First-principles data

Task: estimate the mBEEF result for a S_Cl center in orthorhombic SrO6Cl2 (Fdd2, orthorhombic) (1 in 8) (remark: doubtful: it includes the strain energy of another functional's geometry).
Answer: substitution energy E_sub -4.03 eV

Task: estimate the PET-OMat-S (machine-learned potential) result for Bi substituting for Ag in RhAgF6 (R-3) (1 in 4).
Answer: substitution energy E_sub -4.55 eV

Task: estimate the DFT (r2SCAN) result for Ge substituting for Sb (6-fold site) in InSb-IV (Cmcm) (1 in 12) (remark: doubtful: this method may have relaxed the cell to another structure than the given one).
Answer: substitution energy E_sub 0.74 eV

Task: estimate the hybrid DFT (HSE06) result for an Al_Zn center in monoclinic ZnTiSiO5 (Cc, monoclinic) (1 in 4).
Answer: substitution energy E_sub -2.31 eV

Q: What does DFT (r2SCAN) give for an Ag_Zn center (next to 4 Al and 8 Zn) in tetragonal Zn3Al (P4/mmm, tetragonal) (1 in 24) (remark: doubtful)?
A: The substitution energy E_sub is -0.08 eV.

Task: estimate the WC result for a P_As center in rhombohedral RbK2Cu3As2 (R-3m, rhombohedral) (1 in 8) (remark: doubtful: it includes the strain energy of another functional's geometry).
Answer: substitution energy E_sub -0.18 eV

Task: estimate the hybrid DFT (HSE06) result for an Ag_Rh center (next to 8 Pt and 4 Rh) in monoclinic Rh3Pt4Pd (C2/m, monoclinic) (1 in 12).
Answer: substitution energy E_sub 0.32 eV

Q: What does DFT-PBEsol give for a Pb_Ga center in orthorhombic Hf5Ga (Cmmm, orthorhombic) (1 in 6)?
A: The substitution energy E_sub is 0.75 eV.